Task: estimate the r²SCAN result for ThBi (Pm-3m).
Answer: ρ_calc 11.85 g/cc, E_coh per atom 4.77 eV atom⁻¹ and DOS at E_F 0.517 per eV per atom

Q: What does r²SCAN give for monoclinic SrMgF4 (strontium magnesium tetrafluoride) (C2/c)?
A: The ρ_calc is 3.79 g/cc, the energy relative to competing phases is 48 meV per atom and the E_coh per atom is 5.16 eV atom⁻¹.
As measured, SrMgF4 (Cmcm) has a density of 3.9 g/cm³ (X-ray density, X-ray powder diffraction).

Q: What does r²SCAN give for L21 ThAu2In?
A: The ρ_calc is 13.49 g/cc, the energy relative to competing phases is -40 meV per atom, the E_coh per atom is 4.49 eV atom⁻¹ and the DOS at E_F is 0.48 per eV per atom.

Task: estimate the r²SCAN result for TiFe (Pm-3m).
Answer: ρ_calc 6.77 g/cc and DOS at E_F 0.19 per eV per atom
In experiments on TiFe (Pm-3m), the density is 6.5 g/cm³ (CsCl type).

Task: estimate the r2SCAN+D4 result for rhombohedral Ge5Te6 (R-3m).
Answer: ρ_calc 6.17 g/cc, energy relative to competing phases 29 meV per atom and DOS at E_F 0.53 per eV per atom

Q: What does rev-vdW-DF2 give for orthorhombic GeSe2 (germanium(IV) selenide) (Ibam)?
A: The ρ_calc is 4.41 g/cc and the energy relative to competing phases is 36 meV per atom.
When GeSe2 (amorphous) is measured, the density is 4.16 g/cm³ (293 K).

Task: estimate the r²SCAN result for cubic MgO (magnesium monoxide) (Fm-3m).
Answer: ρ_calc 3.60 g/cc and E_coh per atom 5.25 eV atom⁻¹
In experiments on it, the density is 3.6 g/cm³ (periclase, 298 K) and the cohesive energy is 1000 kJ/mol.

Q: What does HSE06 give for Dy2Sn2O7 (Fd-3m)?
A: The ρ_calc is 8.03 g/cc and the energy relative to competing phases is -63 meV per atom.